Within r2SCAN+D3(BJ)+SOC, a Cd(Au) center in cubic GaAu2Zr (Fm-3m) (1 of 16 replaced) is found to have a DOS within ~0.4 eV of EF of 0.346 states/eV per atom.
BrI (Cmcm) was studied in rev-vdW-DF2 (remark: doubtful: it relaxed to a cell whose proportions differ from the given one's by over 8%), where its CBM effective mass equals 0.76 m₀.